Relaxed structures from a DFT study of the Zn vacancy at the Se core of the 30° Shockley partial in ZnSe (F-43m)

They can include metastable forms and reference structures, such as a clean host or a free molecule. Learned potentials proposed many of the starting structures, and made any amorphous part.

The defect in the dipole's cell (Se288Zn287, charge -1, net moment 1 μB), relaxed in r2SCAN:
575
Lattice="21.4935 -19.6491 0.9503 20.2659 19.6491 -1.1305 0 0 16.0278" pbc="T T T"
Se 11.008 9.385 -0.533
Zn 27.239 10.255 -0.531
Se 27.242 12.672 -0.499
Se 15.696 6.116 -0.375
Se 22.665 6.129 -0.35
Zn 24.955 6.972 -0.414
Se 17.989 9.386 -0.379
Se 24.937 9.406 -0.436
Zn 13.329 10.18 -0.436
Zn 20.3 10.208 -0.379
Se 13.355 12.662 -0.436
Se 20.309 12.66 -0.36
Zn 15.685 13.462 -0.366
Zn 22.628 13.497 -0.396
Zn 22.719 3.684 -0.266
Zn 17.999 6.925 -0.344
Se 22.656 15.939 -0.33
Zn 18.076 16.76 -0.275
Se 20.438 2.853 -0.241
Se 18.326 -0.416 -0.056
Se 25.247 -0.426 -0.065
Zn 20.6 0.405 -0.077
Zn 27.489 0.464 -0.091
Se 23.117 -3.685 0.099
Zn 18.436 -2.862 0.088
Zn 25.423 -2.885 0.126
Se 16.154 -3.687 0.151
Se 30.202 -3.627 0.233
Se 11.422 -0.37 0.183
Se 13.913 -6.96 0.328
Se 27.864 -6.951 0.254
Zn 30.185 -6.136 0.327
Zn 11.538 -2.746 0.271
Zn 9.309 -6.175 0.505
Se 9.308 -3.79 0.542
Zn 32.554 -2.917 0.571
Se 37.229 -3.719 0.656
Zn 4.718 -2.849 0.729
Se 32.768 -0.418 0.85
Se 39.689 -0.427 0.803
Se 4.768 -0.412 0.856
Zn 2.528 0.427 0.944
Zn 37.415 0.416 0.852
Se 37.585 2.865 1.055
Zn 5.171 3.626 1.213
Zn 33.085 3.797 1.199
Se 33.069 6.21 1.265
Zn 30.741 0.669 1.402
Se 9.884 2.722 1.437
Zn 7.534 6.889 1.412
Se 30.756 3.034 1.45
Se 12.191 6.092 1.54
Zn 28.413 7.033 1.454
Se 28.41 9.451 1.462
Zn 26.089 13.514 1.511
Zn 12.122 3.574 1.579
Se 26.134 6.158 1.586
Zn 14.492 6.902 1.615
Se 14.503 9.382 1.575
Se 21.467 9.394 1.622
Zn 16.819 10.19 1.622
Zn 23.773 10.23 1.574
Se 16.842 12.656 1.638
Se 23.774 12.668 1.596
Zn 19.165 13.479 1.65
Se 16.953 2.852 1.731
Se 23.899 2.856 1.747
Zn 19.241 3.666 1.75
Zn 26.158 3.725 1.662
Se 19.188 6.122 1.666
Zn 21.486 6.946 1.652
Se 19.211 15.935 1.719
Zn 21.545 16.775 1.688
Se 21.785 -0.421 1.942
Se 28.709 -0.409 1.938
Zn 17.121 0.399 1.931
Zn 24.06 0.413 1.921
Se 14.863 -0.42 1.971
Se 24.266 -16.771 2.11
Zn 19.65 -15.946 2.132
Se 19.625 -3.682 2.101
Zn 14.951 -2.85 2.144
Zn 21.922 -2.873 2.09
Se 19.706 -13.494 2.207
Se 26.676 -13.532 2.24
Zn 22.037 -12.678 2.194
Se 22.045 -10.218 2.214
Zn 17.416 -9.384 2.247
Zn 24.371 -9.417 2.234
Se 17.382 -6.945 2.228
Se 24.355 -6.949 2.197
Zn 26.675 -6.155 2.242
Zn 19.685 -6.13 2.182
Se 26.638 -3.677 2.151
Zn 28.959 -2.898 2.194
Se 8.31 -0.449 2.165
Zn 15.127 -12.636 2.288
Se 29.02 -10.259 2.326
Se 15.104 -10.207 2.323
Zn 12.74 -6.105 2.329
Se 12.684 -3.696 2.276
Zn 31.339 -9.447 2.406
Se 31.352 -6.95 2.351
Zn 10.461 -9.381 2.475
Se 10.445 -6.967 2.517
Zn 33.688 -6.182 2.513
Zn 8.138 -2.789 2.496
Se 33.733 -3.697 2.577
Se 5.834 -3.715 2.705
Zn 36.089 -2.903 2.663
Se 36.234 -0.434 2.842
Zn 6.166 0.309 2.82
Zn 40.864 0.419 2.819
Se 1.377 -0.417 2.945
Zn 33.992 0.463 2.875
Zn 36.483 3.72 3.071
Se 6.325 2.81 3.215
Se 34.154 2.889 3.18
Zn 8.739 3.538 3.35
Zn 31.914 7.03 3.286
Se 8.68 6.069 3.433
Se 29.594 6.234 3.444
Zn 29.555 3.829 3.469
Zn 10.998 6.884 3.516
Se 11.008 9.385 3.474
Zn 27.242 10.27 3.475
Se 27.234 12.693 3.507
Se 13.427 2.82 3.629
Se 15.693 6.108 3.629
Zn 24.956 6.98 3.593
Se 17.991 9.385 3.628
Se 24.941 9.416 3.572
Zn 13.33 10.182 3.568
Zn 20.303 10.211 3.628
Se 13.356 12.663 3.572
Se 20.318 12.665 3.647
Zn 15.687 13.463 3.641
Zn 22.638 13.504 3.61
Se 27.336 2.889 3.671
Zn 15.714 3.633 3.707
Zn 22.719 3.687 3.742
Se 22.667 6.133 3.658
Zn 17.997 6.922 3.662
Se 22.678 15.95 3.678
Zn 18.079 16.76 3.73
Se 20.439 2.854 3.767
Se 11.326 -0.478 3.864
Se 18.32 -0.417 3.947
Se 25.247 -0.426 3.943
Zn 13.559 0.344 3.929
Zn 20.596 0.406 3.93
Zn 27.489 0.465 3.917
Se 20.778 -16.776 4.127
Zn 23.127 -15.957 4.112
Se 23.119 -3.686 4.107
Zn 18.433 -2.863 4.094
Zn 25.425 -2.886 4.134
Se 23.181 -13.494 4.194
Zn 18.573 -12.663 4.219
Zn 25.525 -12.7 4.227
Se 18.57 -10.216 4.245
Se 25.534 -10.224 4.243
Zn 20.887 -9.402 4.218
Se 20.862 -6.948 4.189
Zn 16.206 -6.118 4.231
Zn 23.174 -6.146 4.193
Se 16.147 -3.683 4.151
Se 30.203 -3.625 4.241
Se 16.25 -13.489 4.28
Zn 13.943 -9.378 4.334
Zn 27.863 -9.428 4.311
Se 13.91 -6.953 4.325
Se 27.863 -6.941 4.261
Zn 30.186 -6.133 4.336
Zn 11.537 -2.807 4.303
Se 11.63 -10.2 4.459
Zn 9.269 -6.078 4.511
Se 9.226 -3.663 4.538
Zn 32.555 -2.916 4.579
Se 37.232 -3.718 4.663
Zn 4.747 -2.854 4.73
Se 4.882 -0.406 4.829
Se 39.689 -0.427 4.808
Se 32.768 -0.417 4.857
Zn 2.604 0.42 4.929
Zn 37.416 0.417 4.859
Se 37.588 2.865 5.062
Zn 5.154 3.663 5.172
Zn 33.086 3.798 5.205
Se 33.071 6.211 5.27
Zn 30.742 0.67 5.409
Zn 7.52 6.918 5.395
Se 9.909 2.79 5.478
Se 30.756 3.035 5.456
Se 12.189 6.1 5.548
Zn 28.413 7.037 5.46
Se 28.409 9.457 5.467
Zn 26.094 13.521 5.526
Zn 12.213 3.609 5.593
Se 26.134 6.16 5.592
Zn 14.501 6.903 5.618
Se 14.502 9.381 5.581
Se 21.469 9.397 5.63
Zn 16.82 10.19 5.627
Zn 23.776 10.236 5.582
Se 16.843 12.656 5.644
Se 23.779 12.676 5.607
Se 16.946 2.85 5.735
Zn 26.159 3.727 5.668
Se 19.186 6.122 5.674
Zn 21.485 6.947 5.659
Zn 19.167 13.48 5.655
Se 19.216 15.937 5.723
Zn 21.549 16.782 5.692
Zn 10.323 0.319 5.847
Se 23.9 2.857 5.754
Zn 19.239 3.665 5.755
Se 21.783 -0.422 5.947
Se 28.71 -0.408 5.945
Zn 17.107 0.398 5.923
Zn 24.058 0.413 5.927
Se 14.835 -0.419 5.958
Se 24.273 -16.772 6.11
Zn 19.654 -15.947 6.138
Se 19.624 -3.683 6.105
Zn 14.959 -2.853 6.147
Zn 21.921 -2.873 6.095
Se 19.709 -13.495 6.214
Se 26.668 -13.508 6.235
Zn 22.039 -12.678 6.2
Se 22.047 -10.219 6.222
Zn 24.373 -9.419 6.242
Se 24.357 -6.95 6.205
Se 17.382 -6.946 6.231
Zn 19.686 -6.131 6.188
Se 26.639 -3.678 6.159
Zn 28.96 -2.898 6.202
Zn 15.127 -12.634 6.294
Se 15.104 -10.204 6.327
Se 29.018 -10.242 6.33
Zn 17.416 -9.385 6.253
Zn 26.676 -6.156 6.253
Zn 12.742 -6.13 6.335
Se 12.69 -3.713 6.285
Zn 31.343 -9.446 6.413
Se 31.354 -6.95 6.359
Zn 10.456 -9.366 6.467
Se 10.431 -6.945 6.493
Zn 33.689 -6.182 6.521
Se 33.734 -3.697 6.585
Zn 8.159 -2.844 6.612
Se 5.84 -3.698 6.729
Zn 36.09 -2.904 6.67
Se 36.235 -0.435 6.848
Zn 40.88 0.417 6.812
Se 1.401 -0.409 6.925
Se 8.218 -0.43 6.888
Zn 5.99 0.449 6.87
Zn 33.993 0.463 6.882
Zn 36.484 3.72 7.077
Se 6.285 2.887 7.209
Se 34.155 2.888 7.186
Zn 31.912 7.035 7.287
Zn 8.686 3.628 7.401
Se 8.668 6.112 7.423
Se 29.594 6.235 7.449
Zn 29.555 3.83 7.475
Zn 11.005 6.882 7.539
Se 11.008 9.38 7.484
Zn 27.24 10.265 7.484
Se 27.236 12.688 7.518
Se 15.69 6.115 7.64
Zn 24.955 6.977 7.599
Se 17.988 9.385 7.636
Se 24.939 9.413 7.579
Zn 13.33 10.177 7.578
Zn 20.301 10.21 7.635
Se 13.356 12.659 7.579
Zn 15.686 13.461 7.648
Zn 22.632 13.501 7.62
Se 13.446 2.837 7.653
Se 27.337 2.889 7.676
Zn 15.744 3.649 7.724
Zn 22.717 3.685 7.748
Se 22.665 6.131 7.664
Zn 17.998 6.925 7.671
Se 20.313 12.663 7.655
Se 22.664 15.947 7.686
Zn 18.08 16.76 7.735
Se 20.435 2.852 7.773
Se 18.308 -0.417 7.944
Se 25.248 -0.426 7.947
Zn 20.589 0.403 7.931
Zn 27.489 0.465 7.922
Se 11.454 -0.451 7.994
Zn 13.702 0.398 7.98
Se 20.783 -16.778 8.133
Zn 23.13 -15.958 8.118
Se 23.118 -3.686 8.112
Zn 18.434 -2.863 8.098
Zn 25.424 -2.885 8.14
Se 23.183 -13.496 8.2
Zn 18.573 -12.664 8.225
Zn 25.526 -12.702 8.24
Zn 20.887 -9.403 8.224
Se 20.862 -6.949 8.195
Zn 16.206 -6.121 8.234
Zn 23.174 -6.146 8.199
Se 16.147 -3.684 8.153
Se 30.202 -3.627 8.249
Se 16.25 -13.489 8.285
Se 18.57 -10.217 8.251
Se 25.534 -10.227 8.253
Zn 13.942 -9.38 8.34
Zn 27.865 -9.438 8.329
Se 13.909 -6.954 8.334
Se 27.864 -6.948 8.272
Zn 30.185 -6.135 8.344
Zn 11.539 -2.86 8.297
Se 11.625 -10.194 8.453
Zn 9.29 -6.14 8.531
Se 9.264 -3.729 8.594
Zn 32.554 -2.917 8.586
Se 37.232 -3.72 8.669
Zn 4.726 -2.851 8.751
Se 39.699 -0.426 8.805
Se 4.81 -0.404 8.86
Se 32.767 -0.418 8.863
Zn 37.423 0.416 8.862
Zn 2.548 0.425 8.957
Zn 9.372 0.29 9.083
Se 37.588 2.864 9.068
Zn 5.141 3.666 9.228
Zn 33.085 3.797 9.209
Se 33.069 6.21 9.271
Zn 30.741 0.669 9.414
Se 9.813 2.764 9.419
Zn 7.53 6.882 9.444
Se 30.756 3.033 9.461
Zn 28.413 7.032 9.466
Se 28.411 9.45 9.472
Zn 26.085 13.509 9.539
Zn 12.172 3.525 9.626
Se 12.164 6.043 9.56
Se 26.134 6.157 9.598
Zn 14.474 6.876 9.633
Se 14.491 9.36 9.589
Se 21.465 9.393 9.637
Zn 16.808 10.178 9.636
Zn 23.771 10.228 9.59
Se 23.77 12.667 9.615
Se 16.952 2.849 9.748
Zn 26.158 3.725 9.674
Se 19.185 6.12 9.681
Zn 21.484 6.944 9.666
Se 16.835 12.646 9.651
Zn 19.159 13.474 9.663
Se 19.206 15.932 9.731
Zn 21.538 16.776 9.705
Se 23.899 2.855 9.759
Zn 19.244 3.665 9.765
Se 21.783 -0.423 9.947
Zn 17.127 0.397 9.941
Zn 24.059 0.412 9.931
Se 14.86 -0.421 9.999
Se 28.709 -0.409 9.951
Se 24.261 -16.77 10.125
Zn 19.654 -15.948 10.144
Se 19.624 -3.683 10.109
Zn 21.921 -2.874 10.101
Se 19.708 -13.495 10.221
Zn 22.038 -12.68 10.207
Se 22.045 -10.22 10.229
Se 24.355 -6.95 10.212
Se 17.381 -6.947 10.235
Zn 19.685 -6.132 10.193
Se 26.638 -3.676 10.166
Zn 14.961 -2.862 10.152
Zn 28.959 -2.898 10.209
Se 26.667 -13.509 10.254
Zn 15.127 -12.635 10.3
Se 29.02 -10.267 10.345
Se 15.103 -10.206 10.332
Zn 17.416 -9.386 10.258
Zn 24.37 -9.418 10.251
Zn 26.673 -6.155 10.259
Zn 12.744 -6.115 10.345
Se 12.689 -3.699 10.305
Zn 31.339 -9.454 10.424
Se 31.352 -6.956 10.366
Zn 10.463 -9.388 10.477
Se 10.447 -6.972 10.513
Zn 33.687 -6.186 10.528
Se 33.733 -3.7 10.591
Zn 8.131 -2.835 10.62
Se 5.821 -3.716 10.736
Zn 36.088 -2.905 10.675
Se 36.235 -0.435 10.85
Zn 40.862 0.417 10.825
Se 1.377 -0.416 10.95
Zn 6.012 0.359 10.888
Zn 33.993 0.464 10.887
Se 8.216 -0.483 11.001
Zn 36.483 3.72 11.083
Se 6.272 2.83 11.231
Se 34.154 2.89 11.192
Zn 31.915 7.021 11.294
Se 8.676 6.012 11.447
Zn 8.689 3.459 11.477
Zn 29.554 3.825 11.482
Se 29.593 6.23 11.455
Zn 10.987 6.859 11.549
Se 11.002 9.362 11.488
Zn 27.24 10.254 11.49
Se 27.235 12.674 11.524
Se 15.683 6.101 11.646
Zn 24.955 6.972 11.606
Se 17.983 9.379 11.642
Se 24.937 9.407 11.585
Zn 13.322 10.168 11.584
Zn 20.296 10.205 11.642
Se 13.351 12.651 11.585
Zn 22.627 13.496 11.628
Se 13.424 2.798 11.666
Se 27.335 2.887 11.683
Zn 15.712 3.629 11.727
Se 22.665 6.129 11.671
Zn 17.99 6.917 11.676
Se 20.308 12.658 11.662
Zn 15.681 13.456 11.654
Se 22.657 15.941 11.695
Zn 18.072 16.757 11.743
Se 20.441 2.852 11.78
Zn 22.721 3.684 11.755
Zn 20.605 0.404 11.937
Zn 27.487 0.463 11.929
Se 11.383 -0.477 12.026
Se 18.33 -0.419 11.952
Se 25.245 -0.427 11.954
Zn 13.606 0.316 12.012
Se 20.776 -16.778 12.142
Zn 23.122 -15.956 12.135
Se 23.116 -3.686 12.119
Zn 18.437 -2.865 12.105
Zn 25.422 -2.886 12.147
Se 23.178 -13.494 12.209
Zn 18.572 -12.663 12.232
Zn 20.885 -9.403 12.232
Se 20.859 -6.948 12.202
Zn 16.208 -6.123 12.241
Zn 23.172 -6.147 12.207
Se 16.153 -3.689 12.158
Se 16.249 -13.489 12.292
Zn 25.52 -12.699 12.256
Se 18.567 -10.216 12.258
Se 25.532 -10.224 12.261
Zn 13.943 -9.381 12.346
Zn 27.863 -9.433 12.33
Se 13.911 -6.955 12.339
Se 27.863 -6.945 12.276
Zn 30.185 -6.135 12.35
Se 30.202 -3.627 12.255
Zn 11.553 -2.821 12.36
Se 11.632 -10.21 12.461
Zn 9.289 -6.151 12.541
Se 9.272 -3.754 12.585
Zn 32.554 -2.916 12.592
Se 37.226 -3.724 12.676
Zn 4.724 -2.859 12.766
Se 39.683 -0.429 12.815
Se 4.798 -0.415 12.893
Se 32.769 -0.417 12.87
Zn 37.411 0.417 12.869
Zn 2.544 0.422 12.974
Se 37.584 2.865 13.075
Zn 5.144 3.652 13.242
Zn 33.085 3.796 13.218
Se 33.068 6.21 13.285
Zn 30.742 0.668 13.421
Zn 7.528 6.89 13.419
Se 9.898 2.724 13.527
Se 30.755 3.032 13.47
Zn 28.412 7.026 13.474
Se 28.41 9.443 13.48
Zn 26.082 13.491 13.544
Zn 12.192 3.577 13.646
Se 12.18 6.079 13.568
Se 26.132 6.154 13.606
Zn 14.489 6.891 13.64
Se 14.496 9.372 13.596
Se 21.463 9.39 13.643
Zn 16.813 10.184 13.643
Zn 23.769 10.222 13.596
Se 23.766 12.658 13.62
Se 16.953 2.853 13.749
Zn 26.159 3.722 13.682
Se 19.185 6.121 13.685
Zn 21.484 6.943 13.672
Se 16.836 12.65 13.658
Zn 19.159 13.475 13.67
Se 19.201 15.932 13.738
Zn 21.532 16.775 13.71
Se 23.899 2.854 13.768
Zn 19.242 3.666 13.769
Zn 17.153 0.405 13.946
Zn 24.059 0.411 13.941
Se 14.905 -0.436 13.982
Se 21.784 -0.422 13.96
Se 28.708 -0.409 13.958
Se 24.257 -16.773 14.135
Se 19.624 -3.682 14.12
Zn 21.92 -2.873 14.109
Zn 10.357 0.229 14.101
Zn 19.65 -15.945 14.153
Se 19.706 -13.493 14.228
Zn 22.037 -12.678 14.217
Se 22.044 -10.218 14.236
Se 24.355 -6.951 14.22
Se 17.38 -6.946 14.246
Zn 19.683 -6.13 14.202
Se 26.637 -3.678 14.173
Zn 14.97 -2.867 14.166
Zn 28.958 -2.899 14.215
Se 26.667 -13.516 14.257
Zn 15.125 -12.635 14.307
Se 29.019 -10.261 14.339
Se 15.101 -10.205 14.342
Zn 17.414 -9.385 14.267
Zn 24.371 -9.42 14.261
Zn 26.674 -6.157 14.267
Se 12.71 -3.721 14.324
Zn 31.339 -9.453 14.426
Se 31.352 -6.955 14.371
Zn 12.748 -6.13 14.36
Zn 10.466 -9.408 14.482
Se 10.457 -6.998 14.511
Zn 33.687 -6.186 14.534
Se 33.732 -3.7 14.598
Zn 8.144 -2.918 14.617
Se 5.816 -3.739 14.743
Zn 36.088 -2.905 14.684
Zn 40.848 0.42 14.831
Se 36.234 -0.435 14.861
Zn 5.995 0.406 14.909
Zn 33.993 0.463 14.896
Se 8.166 -0.557 14.971
Se 1.356 -0.417 14.957
Zn 36.481 3.72 15.091
Se 6.317 2.853 15.229
Se 34.153 2.889 15.201
Zn 31.913 7.028 15.308
Se 8.674 6.094 15.437
Zn 8.76 3.581 15.515
Zn 29.555 3.826 15.49
Se 29.593 6.231 15.465
Zn 10.999 6.885 15.557
Se 13.451 2.824 15.669
Se 27.336 2.887 15.692
Zn 15.727 3.644 15.733
Zn 13.641 0.329 15.938
Se 20.774 -16.776 16.149
Zn 23.123 -15.955 16.143
Se 23.182 -13.493 16.217
Zn 18.571 -12.663 16.24
Zn 20.885 -9.401 16.239
Se 20.86 -6.948 16.21
Zn 23.172 -6.145 16.213
Se 16.248 -13.488 16.299
Zn 25.53 -12.71 16.265
Se 18.567 -10.216 16.266
Se 25.535 -10.231 16.268
Zn 27.867 -9.442 16.336
Zn 16.207 -6.12 16.254
Zn 13.941 -9.383 16.358
Se 11.627 -10.203 16.482
